When Hf on Al's site next to a vacancy of Al in wurtzite AlN (P63mc) (charge +1, spin 3/2, about Cs symmetry, nucleus: N with 2 Al at 1.84 Å and 1 Hf at 1.96 Å, 3.27 Å from the atom with the most spin) is calculated with DD-PBE0 on HSE06 geometries (remark: the ground state is unsure), the ¹⁴N isotropic hyperfine coupling constant is 5.72 MHz, the nitrogen-14 anisotropic hyperfine parameter (A∥ − a)/2 is 2.36 MHz, the e²Qq/h (¹⁴N) is -1.58 MHz and the spin-up minus spin-down electron count in the atom's Voronoi cell is 0.152 electrons.
We ran DD-PBE0 on HSE06 geometries on the (O(N) + Va(N)) complex in α-GaN (charge +1, spin 1/2, about Cs symmetry, nucleus: N with 4 Ga at 1.93 to 1.97 Å, 3.61 Å from the atom with the most spin, mean of 2 alike) and found that its ¹⁴N isotropic hyperfine coupling constant is 13.2 MHz, its nitrogen-14 anisotropic hyperfine parameter (A∥ − a)/2 is 1.09 MHz, its e²Qq/h (¹⁴N) is -0.45 MHz and its spin-up minus spin-down electron count in the atom's Voronoi cell is 0.025 electrons.
When a copper dopant on a boron site in c-BN (charge -1, spin 1/2, about Cs symmetry, nucleus: N with 3 B at 1.49 to 1.51 Å and 1 Cu at 1.81 Å, 1.81 Å from the atom with the most spin, mean of 2 alike) is calculated with HSE06 hybrid DFT, the ¹⁴N isotropic hyperfine coupling constant is 6.16 MHz, the nitrogen-14 anisotropic hyperfine parameter (A∥ − a)/2 is 4.82 MHz, the e²Qq/h (¹⁴N) is -1.83 MHz, the asymmetry parameter η is 0.06, the spin-up minus spin-down electron count in the atom's Voronoi cell is 0.072 electrons and the integrated s spin density inside the atomic PAW sphere is 0.003 electrons.